DFT results

formula & case & functional & remark & result \\
\hline
CH adsorbed on Ir(111) precovered with 5.8 CH per nm² & 1.03 nm² cell & r2SCAN+rVV10//rev-vdW-DF2 & the same calculation in rev-vdW-DF2 missed its lab check on clean surfaces & reaction energy of formation from gaseous CH$_4$ and gaseous H$_2$ 0.83 eV; adsorption energy penalty vs. the clean surface (positive = weaker binding) 0.41 eV \\
Ta(NH$_3$)Br$_3$_ad on N-term. ε-TaN(10$\bar{1}$1) & - & r2SCAN+rVV10//rev-vdW-DF2 & the same calculation in rev-vdW-DF2 missed its lab check; some starts fell apart, so it may be short-lived & ΔE$_{form}$ (ref. Ta(s), HBr(g), NH$_3$(g), H$_2$(g)) -7.71 eV \\